| formula | symmetry | method | result |
|---|---|---|---|
| BaMg3Rh2 | P6/mmm | r2SCAN | electron occupation of the 5p subshell per barium atom 6.0; DOS-weighted average of E − EF over occupied Ba 5p states -13.88 eV; electron occupation of the 4d subshell per rhodium atom 9.1; DOS-weighted average of E − EF over occupied Rh 4d states -1.71 eV |
| LuAu2In | Fm-3m | r2SCAN | ratio of absorption cross-section to particle volume for a small sphere suspended in water at wavelengths of 400 to 700 nm 29 μm²/μm³; ratio of absorption cross-section to particle volume for a small sphere suspended in water at wavelengths of 700 to 1350 nm 2.6 μm²/μm³ |
| Cu4Au2Zn | I4/mmm | r2SCAN | free-carrier plasma frequency 5.89 eV; RMS Fermi velocity 8.33 ×10⁵ m/s; ρ0 × λ 12.7 ×10⁻¹⁶ Ω m²; lowest Drude plasma frequency 5.41 eV; maximum plasma frequency 6.12 eV; best-axis ρλ 12.1 ×10⁻¹⁶ Ω m² |
| Sc6GaP2Se3 | C2/m | r2SCAN | average atomic basin volume of scandium from Bader analysis 11.2 Å3; average atomic basin volume of gallium from Bader analysis 29.2 Å3; average atomic basin volume of phosphorus from Bader analysis 27.9 Å3; average atomic basin volume of selenium from Bader analysis 29.2 Å3 |
| YMoN3 | C2/c | r2SCAN | C11 113 GPa; C12 36.6 GPa; C13 56.9 GPa; C22 89.3 GPa; C23 33.0 GPa; C33 251 GPa |
| YCoNiGa2 | I-4m2 | r2SCAN | electron occupation of the 4s subshell per gallium atom 1.2; DOS-weighted average of E − EF over occupied Ga 4s states -6.89 eV; electron occupation of the 4p subshell per gallium atom 2.5; DOS-weighted average of E − EF over occupied Ga 4p states -2.74 eV |
| Mn2O(PO4) | P-1 | r2SCAN+U | energy above hull (E_hull) 0.0 meV per atom; ρ_calc 4.09 g/cc |
| C18H10Cl8CuF4N2S2 | P-1 | r2SCAN+rVV10 | average atomic basin volume of nitrogen from Bader analysis 12.1 Å3; average atomic basin volume of hydrogen from Bader analysis 6.0 Å3; average atomic basin volume of copper from Bader analysis 12.6 Å3; average atomic basin volume of carbon from Bader analysis 9.6 Å3; average atomic basin volume of sulfur from Bader analysis 24.0 Å3; average atomic basin volume of chlorine from Bader analysis 29.9 Å3 |
| Ni2TiIn | P4/mmm | r2SCAN | imaginary part of the interband dielectric function at 3 eV 20; imaginary part of the interband dielectric function at 5 eV 9.9 |
| SrCa6La | C2/m | r2SCAN | bulk modulus 17 GPa |
| Fe3Ir | P2/m | r2SCAN | size of the spin moment per iron atom with spin-orbit interaction included 2.99 μB; size of the spin moment per iridium atom with spin-orbit interaction included 0.86 μB; spin contribution to the total magnetic moment with SOC 9.48 μB per formula unit |
| TmMnGe | Pnma | r2SCAN | bulk modulus 87 GPa |
| Sc6Ag5Ga | Cmmm | r2SCAN | optical dielectric constant (real part, 633 nm) -1.3; absorptive part ε2 of the complex permittivity for 633 nm light 8.5 |
| MgCdSe2 | Pmc21 | r2SCAN+SOC | valence-band spin splitting 0.00 meV; spin-splitting parameter α of the valence band 0.12 eV Å; spin-splitting energy ΔE (CB) 0.00 meV |
| BaCaSi | Pnma | r2SCAN | electron mass parallel to the b-axis 0.21 m_0; electron effective mass along the c axis 0.46 m_0; conduction-band effective mass along a 0.58 m_0 |
| CaPt2Al3 | P6/mmm | r2SCAN | DOS(EF) (with SOC) 0.37 per eV per atom; cohesive energy Ec including the spin-orbit interaction 4.85 eV atom⁻¹ |